First-principles data

Cr3 Ta13 (Amm2) by HSE06 hybrid DFT → density of states within about 0.4 eV of the Fermi level 0.937 states/eV per atom
Pb1 Sn2 Te3(010) surface (Immm), 15.9 Å film by PET-OMat-S (machine-learned potential) → surface energy 0.14 J/m²
P2 W1 (Cmc2₁) by DFT (PBEsol) → density of states within about 0.4 eV of the Fermi level 0.185 states/eV per atom
6H-BaFeO3 (P63/mmc), Ag substituting for Fe (site 1 of 2), 1 in 6 by DFT (PBEsol) → density of states within about 0.4 eV of the Fermi level 0.230 states/eV per atom, spin polarisation near the Fermi level -5.90 %, net spin moment of the cell 16.4 μB, largest spin moment on one atom 3.497 μB
Fe1 Mn1(101̄0) surface (P3̄m1), 8.5 Å film by MVS → magnetic moment 2.96 μB per atom
Ag1 Ca2 Cl6 Li1 (R3), neutral silver interstitial, 30-atom cell by TASK → largest spin moment on one atom 0.201 μB
P2 Si1, selenium substitutional on phosphorus (site 2 of 4) in a sheet, 1 in 32 by r2SCAN meta-GGA → lattice constant a 3.478 Å, lattice constant b 10.22 Å, height between the outermost atoms 5.565 Å, mean distance from the doped site to its 3 nearest neighbours 2.390 Å, change in area per atom 0.537 %
MnAl (Pm-3m) by OFR2 → magnetic moment 0.95 μB per atom